Simulation summary

formula; system; theory; remark; energy of the most energetic Mg recoil in the target [eV]; energy of the most energetic O recoil in the target [eV]
bare MgO(100); one impact of a neutral 35 eV Ar atom, incident along the normal, aimed at a point 0.1 Å from the highest atom, which is O, on a line that passes 0.09 Å from O at the top and 0.10 Å from Mg 2.1 Å below the top, slab at 0 K; r2SCAN molecular dynamics; "the total energy wasn't well conserved; one trajectory, not a mean"; 13.46; 9.76